Formula	Case	Functional	Result
two-atom system of uncharged F and Lu in free space	best candidate found for the electronic ground state	scalar-relativistic r²SCAN	energy of the second-lowest electron configuration found relative to the lowest at r = 0.35 Å 0.31 eV; energy of the second-lowest electron configuration found relative to the lowest at r = 0.4 Å 0.51 eV; energy of the second-lowest electron configuration found relative to the lowest at r = 0.45 Å 0.62 eV; energy of the second-lowest electron configuration found relative to the lowest at r = 0.5 Å 0.88 eV; energy of the second-lowest electron configuration found relative to the lowest at r = 0.6 Å 0.83 eV; energy of the second-lowest electron configuration found relative to the lowest at r = 0.7 Å 0.75 eV
two-atom system of uncharged As and Ba in free space	best candidate found for the electronic ground state	scalar-relativistic r²SCAN	energy of the second-lowest electron configuration found relative to the lowest at r = 0.3 Å 0.82 eV; energy of the second-lowest electron configuration found relative to the lowest at r = 0.4 Å 0.45 eV; energy of the second-lowest electron configuration found relative to the lowest at r = 0.6 Å 0.95 eV; energy of the second-lowest electron configuration found relative to the lowest at r = 0.7 Å 0.05 eV; energy of the second-lowest electron configuration found relative to the lowest at r = 1.1 Å 0.86 eV; energy of the second-lowest electron configuration found relative to the lowest at r = 1.2 Å 0.45 eV
two-atom system of uncharged Xe and Re in free space	best candidate found for the electronic ground state	scalar-relativistic r²SCAN	energy of the second-lowest electron configuration found relative to the lowest at r = 1.5 Å 0.65 eV; energy of the second-lowest electron configuration found relative to the lowest at r = 1.6 Å 0.53 eV; energy of the second-lowest electron configuration found relative to the lowest at r = 1.8 Å 0.30 eV; energy of the second-lowest electron configuration found relative to the lowest at r = 2 Å 0.03 eV; energy of the second-lowest electron configuration found relative to the lowest at r = 2.2 Å 0.34 eV; energy of the second-lowest electron configuration found relative to the lowest at r = 2.4 Å 0.57 eV
two-atom system of uncharged Al and Cs in free space	best candidate found for the electronic ground state	scalar-relativistic r²SCAN	energy of the second-lowest electron configuration found relative to the lowest at r = 0.25 Å 0.26 eV; energy of the second-lowest electron configuration found relative to the lowest at r = 0.3 Å 0.06 eV; energy of the second-lowest electron configuration found relative to the lowest at r = 0.35 Å 0.59 eV; energy of the second-lowest electron configuration found relative to the lowest at r = 0.4 Å 0.04 eV; energy of the second-lowest electron configuration found relative to the lowest at r = 0.45 Å 0.06 eV; energy of the second-lowest electron configuration found relative to the lowest at r = 0.5 Å 0.44 eV
two-atom system of uncharged Ni and In in free space	best candidate found for the electronic ground state	scalar-relativistic r²SCAN	energy of the second-lowest electron configuration found relative to the lowest at r = 0.35 Å 0.32 eV; energy of the second-lowest electron configuration found relative to the lowest at r = 0.4 Å 0.70 eV; energy of the second-lowest electron configuration found relative to the lowest at r = 0.45 Å 0.35 eV; energy of the second-lowest electron configuration found relative to the lowest at r = 0.5 Å 0.01 eV; energy of the second-lowest electron configuration found relative to the lowest at r = 0.6 Å 0.86 eV; energy of the second-lowest electron configuration found relative to the lowest at r = 0.7 Å 0.37 eV
two-atom system of uncharged Nb and Sb in free space	best candidate found for the electronic ground state	scalar-relativistic r²SCAN	energy of the second-lowest electron configuration found relative to the lowest at r = 0.35 Å 0.79 eV; energy of the second-lowest electron configuration found relative to the lowest at r = 0.4 Å 0.01 eV; energy of the second-lowest electron configuration found relative to the lowest at r = 0.45 Å 0.02 eV; energy of the second-lowest electron configuration found relative to the lowest at r = 0.5 Å 0.17 eV; energy of the second-lowest electron configuration found relative to the lowest at r = 1.2 Å 0.24 eV; energy of the second-lowest electron configuration found relative to the lowest at r = 1.3 Å 0.18 eV
two-atom system of uncharged H and Re in free space	best candidate found for the electronic ground state	scalar-relativistic r²SCAN	energy of the second-lowest electron configuration found relative to the lowest at r = 0.7 Å 0.71 eV; energy of the second-lowest electron configuration found relative to the lowest at r = 0.8 Å 0.64 eV; energy of the second-lowest electron configuration found relative to the lowest at r = 0.9 Å 0.58 eV; energy of the second-lowest electron configuration found relative to the lowest at r = 1 Å 0.55 eV; energy of the second-lowest electron configuration found relative to the lowest at r = 1.1 Å 0.52 eV; energy of the second-lowest electron configuration found relative to the lowest at r = 1.2 Å 0.50 eV
two-atom system of uncharged Nb and Cd in free space	best candidate found for the electronic ground state	scalar-relativistic r²SCAN	energy of the second-lowest electron configuration found relative to the lowest at r = 2.4 Å 0.15 eV; energy of the second-lowest electron configuration found relative to the lowest at r = 2.6 Å 0.04 eV
an isolated pair of neutral C and Rb atoms	lowest electronic state found	scalar-relativistic r²SCAN	energy of the second-lowest electron configuration found relative to the lowest at r = 0.125 Å 0.77 eV; energy of the second-lowest electron configuration found relative to the lowest at r = 0.15 Å 0.73 eV; energy of the second-lowest electron configuration found relative to the lowest at r = 0.2 Å 0.38 eV; energy of the second-lowest electron configuration found relative to the lowest at r = 0.25 Å 0.41 eV; energy of the second-lowest electron configuration found relative to the lowest at r = 0.3 Å 0.88 eV; energy of the second-lowest electron configuration found relative to the lowest at r = 0.35 Å 0.53 eV
two-atom system of uncharged Si and Tc in free space	best candidate found for the electronic ground state	scalar-relativistic r²SCAN	energy of the second-lowest electron configuration found relative to the lowest at r = 1.3 Å 0.59 eV; energy of the second-lowest electron configuration found relative to the lowest at r = 1.5 Å 0.20 eV; energy of the second-lowest electron configuration found relative to the lowest at r = 1.6 Å 0.67 eV
two-atom system of uncharged Li and Hf in free space	best candidate found for the electronic ground state	scalar-relativistic r²SCAN	energy of the second-lowest electron configuration found relative to the lowest at r = 0.25 Å 0.73 eV; energy of the second-lowest electron configuration found relative to the lowest at r = 0.3 Å 0.39 eV; energy of the second-lowest electron configuration found relative to the lowest at r = 0.35 Å 0.02 eV; energy of the second-lowest electron configuration found relative to the lowest at r = 0.4 Å 0.33 eV; energy of the second-lowest electron configuration found relative to the lowest at r = 0.45 Å 0.10 eV; energy of the second-lowest electron configuration found relative to the lowest at r = 0.5 Å 0.14 eV
an isolated pair of neutral B and Ca atoms	lowest electronic state found	scalar-relativistic r²SCAN	energy of the second-lowest electron configuration found relative to the lowest at r = 0.1 Å 0.14 eV; energy of the second-lowest electron configuration found relative to the lowest at r = 1.4 Å 0.76 eV; energy of the second-lowest electron configuration found relative to the lowest at r = 1.5 Å 0.42 eV; energy of the second-lowest electron configuration found relative to the lowest at r = 1.6 Å 0.09 eV; energy of the second-lowest electron configuration found relative to the lowest at r = 1.8 Å 0.59 eV; energy of the second-lowest electron configuration found relative to the lowest at r = 2.2 Å 0.62 eV
two-atom system of uncharged In and Pt in free space	best candidate found for the electronic ground state	scalar-relativistic r²SCAN	energy of the second-lowest electron configuration found relative to the lowest at r = 1.3 Å 0.60 eV; energy of the second-lowest electron configuration found relative to the lowest at r = 1.4 Å 0.58 eV; energy of the second-lowest electron configuration found relative to the lowest at r = 2.2 Å 0.58 eV
two-atom system of uncharged Sc and Cu in free space	best candidate found for the electronic ground state	scalar-relativistic r²SCAN	energy of the second-lowest electron configuration found relative to the lowest at r = 1.6 Å 0.02 eV; energy of the second-lowest electron configuration found relative to the lowest at r = 1.8 Å 0.11 eV; energy of the second-lowest electron configuration found relative to the lowest at r = 2 Å 0.01 eV; energy of the second-lowest electron configuration found relative to the lowest at r = 2.2 Å 0.11 eV
two-atom system of uncharged Zr and Tc in free space	best candidate found for the electronic ground state	scalar-relativistic r²SCAN	energy of the second-lowest electron configuration found relative to the lowest at r = 1.8 Å 0.45 eV; energy of the second-lowest electron configuration found relative to the lowest at r = 2 Å 0.60 eV
two-atom system of uncharged Mg and Zn in free space	best candidate found for the electronic ground state	scalar-relativistic r²SCAN	energy of the second-lowest electron configuration found relative to the lowest at r = 0.5 Å 0.21 eV; energy of the second-lowest electron configuration found relative to the lowest at r = 0.6 Å 0.43 eV; energy of the second-lowest electron configuration found relative to the lowest at r = 0.7 Å 0.94 eV; energy of the second-lowest electron configuration found relative to the lowest at r = 0.8 Å 0.60 eV; energy of the second-lowest electron configuration found relative to the lowest at r = 0.9 Å 0.62 eV; energy of the second-lowest electron configuration found relative to the lowest at r = 1 Å 0.26 eV
two-atom system of uncharged V and Hg in free space	best candidate found for the electronic ground state	scalar-relativistic r²SCAN	energy of the second-lowest electron configuration found relative to the lowest at r = 0.8 Å 0.71 eV; energy of the second-lowest electron configuration found relative to the lowest at r = 0.9 Å 0.37 eV; energy of the second-lowest electron configuration found relative to the lowest at r = 1 Å 0.34 eV; energy of the second-lowest electron configuration found relative to the lowest at r = 1.1 Å 0.11 eV; energy of the second-lowest electron configuration found relative to the lowest at r = 1.2 Å 0.20 eV; energy of the second-lowest electron configuration found relative to the lowest at r = 1.3 Å 0.63 eV
an isolated pair of neutral K and Ba atoms	lowest electronic state found	scalar-relativistic r²SCAN	energy of the second-lowest electron configuration found relative to the lowest at r = 0.25 Å 0.08 eV; energy of the second-lowest electron configuration found relative to the lowest at r = 0.3 Å 1 eV; energy of the second-lowest electron configuration found relative to the lowest at r = 0.45 Å 0.52 eV; energy of the second-lowest electron configuration found relative to the lowest at r = 0.5 Å 0.98 eV; energy of the second-lowest electron configuration found relative to the lowest at r = 0.9 Å 0.29 eV; energy of the second-lowest electron configuration found relative to the lowest at r = 1 Å 0.46 eV
an isolated pair of neutral Cl and Ni atoms	lowest electronic state found	scalar-relativistic r²SCAN	energy of the second-lowest electron configuration found relative to the lowest at r = 1.4 Å 0.92 eV; energy of the second-lowest electron configuration found relative to the lowest at r = 1.5 Å 0.57 eV; energy of the second-lowest electron configuration found relative to the lowest at r = 1.6 Å 0.32 eV; energy of the second-lowest electron configuration found relative to the lowest at r = 1.8 Å 0.06 eV
two-atom system of uncharged Cl and Re in free space	best candidate found for the electronic ground state	scalar-relativistic r²SCAN	energy of the second-lowest electron configuration found relative to the lowest at r = 2 Å 0.45 eV
two-atom system of uncharged He and Cr in free space	best candidate found for the electronic ground state	scalar-relativistic r²SCAN	energy of the second-lowest electron configuration found relative to the lowest at r = 0.25 Å 0.97 eV; energy of the second-lowest electron configuration found relative to the lowest at r = 0.3 Å 0.75 eV; energy of the second-lowest electron configuration found relative to the lowest at r = 0.35 Å 0.53 eV; energy of the second-lowest electron configuration found relative to the lowest at r = 0.4 Å 0.27 eV; energy of the second-lowest electron configuration found relative to the lowest at r = 0.45 Å 0.01 eV; energy of the second-lowest electron configuration found relative to the lowest at r = 0.5 Å 0.25 eV
two-atom system of uncharged H and Zn in free space	best candidate found for the electronic ground state	scalar-relativistic r²SCAN	energy of the second-lowest electron configuration found relative to the lowest at r = 0.25 Å 0.40 eV; energy of the second-lowest electron configuration found relative to the lowest at r = 0.3 Å 0.44 eV; energy of the second-lowest electron configuration found relative to the lowest at r = 0.35 Å 0.48 eV; energy of the second-lowest electron configuration found relative to the lowest at r = 0.4 Å 0.53 eV; energy of the second-lowest electron configuration found relative to the lowest at r = 0.45 Å 0.60 eV; energy of the second-lowest electron configuration found relative to the lowest at r = 0.5 Å 0.70 eV
two-atom system of uncharged Al and Cu in free space	best candidate found for the electronic ground state	scalar-relativistic r²SCAN	energy of the second-lowest electron configuration found relative to the lowest at r = 1.8 Å 0.60 eV; energy of the second-lowest electron configuration found relative to the lowest at r = 2 Å 0.84 eV
two-atom system of uncharged Mn and Ir in free space	best candidate found for the electronic ground state	scalar-relativistic r²SCAN	energy of the second-lowest electron configuration found relative to the lowest at r = 0.7 Å 0.95 eV; energy of the second-lowest electron configuration found relative to the lowest at r = 0.8 Å 0.92 eV; energy of the second-lowest electron configuration found relative to the lowest at r = 0.9 Å 0.84 eV; energy of the second-lowest electron configuration found relative to the lowest at r = 1 Å 0.56 eV; energy of the second-lowest electron configuration found relative to the lowest at r = 1.1 Å 0.10 eV; energy of the second-lowest electron configuration found relative to the lowest at r = 1.2 Å 0.29 eV
two-atom system of uncharged Si and Ni in free space	best candidate found for the electronic ground state	scalar-relativistic r²SCAN	energy of the second-lowest electron configuration found relative to the lowest at r = 0.45 Å 0.44 eV; energy of the second-lowest electron configuration found relative to the lowest at r = 0.5 Å 0.44 eV; energy of the second-lowest electron configuration found relative to the lowest at r = 0.6 Å 0.19 eV; energy of the second-lowest electron configuration found relative to the lowest at r = 0.7 Å 0.37 eV; energy of the second-lowest electron configuration found relative to the lowest at r = 0.8 Å 0.68 eV; energy of the second-lowest electron configuration found relative to the lowest at r = 0.9 Å 0.70 eV
an isolated pair of neutral Cu and W atoms	lowest electronic state found	scalar-relativistic r²SCAN	energy of the second-lowest electron configuration found relative to the lowest at r = 1 Å 0.26 eV; energy of the second-lowest electron configuration found relative to the lowest at r = 1.1 Å 0.01 eV; energy of the second-lowest electron configuration found relative to the lowest at r = 1.2 Å 0.34 eV; energy of the second-lowest electron configuration found relative to the lowest at r = 1.3 Å 0.71 eV; energy of the second-lowest electron configuration found relative to the lowest at r = 1.4 Å 0.87 eV; energy of the second-lowest electron configuration found relative to the lowest at r = 2 Å 0.99 eV
two-atom system of uncharged B and Pd in free space	best candidate found for the electronic ground state	scalar-relativistic r²SCAN	energy of the second-lowest electron configuration found relative to the lowest at r = 0.125 Å 0.61 eV; energy of the second-lowest electron configuration found relative to the lowest at r = 0.15 Å 0.55 eV; energy of the second-lowest electron configuration found relative to the lowest at r = 0.2 Å 0.12 eV; energy of the second-lowest electron configuration found relative to the lowest at r = 0.25 Å 0.56 eV; energy of the second-lowest electron configuration found relative to the lowest at r = 0.3 Å 0.75 eV; energy of the second-lowest electron configuration found relative to the lowest at r = 0.6 Å 0.90 eV
two-atom system of uncharged Si and Rh in free space	best candidate found for the electronic ground state	scalar-relativistic r²SCAN	energy of the second-lowest electron configuration found relative to the lowest at r = 0.9 Å 0.46 eV; energy of the second-lowest electron configuration found relative to the lowest at r = 1 Å 0.37 eV; energy of the second-lowest electron configuration found relative to the lowest at r = 1.1 Å 0.04 eV; energy of the second-lowest electron configuration found relative to the lowest at r = 1.2 Å 0.38 eV; energy of the second-lowest electron configuration found relative to the lowest at r = 1.3 Å 0.72 eV; energy of the second-lowest electron configuration found relative to the lowest at r = 1.4 Å 0.98 eV
two-atom system of uncharged Mo and Bi in free space	best candidate found for the electronic ground state	scalar-relativistic r²SCAN	energy of the second-lowest electron configuration found relative to the lowest at r = 0.4 Å 0.02 eV; energy of the second-lowest electron configuration found relative to the lowest at r = 0.45 Å 0.42 eV; energy of the second-lowest electron configuration found relative to the lowest at r = 0.5 Å 0.37 eV; energy of the second-lowest electron configuration found relative to the lowest at r = 1.2 Å 0.98 eV; energy of the second-lowest electron configuration found relative to the lowest at r = 1.3 Å 0.95 eV; energy of the second-lowest electron configuration found relative to the lowest at r = 1.4 Å 0.20 eV
an isolated pair of neutral Si and Os atoms	lowest electronic state found	scalar-relativistic r²SCAN	energy of the second-lowest electron configuration found relative to the lowest at r = 1.8 Å 0.08 eV; energy of the second-lowest electron configuration found relative to the lowest at r = 2 Å 0.14 eV
an isolated pair of neutral Tc and Tl atoms	lowest electronic state found	scalar-relativistic r²SCAN	energy of the second-lowest electron configuration found relative to the lowest at r = 1.6 Å 0.86 eV; energy of the second-lowest electron configuration found relative to the lowest at r = 1.8 Å 0.50 eV; energy of the second-lowest electron configuration found relative to the lowest at r = 2.2 Å 0.73 eV; energy of the second-lowest electron configuration found relative to the lowest at r = 2.4 Å 0.28 eV
an isolated pair of neutral N and Na atoms	lowest electronic state found	scalar-relativistic r²SCAN	energy of the second-lowest electron configuration found relative to the lowest at r = 2 Å 0.23 eV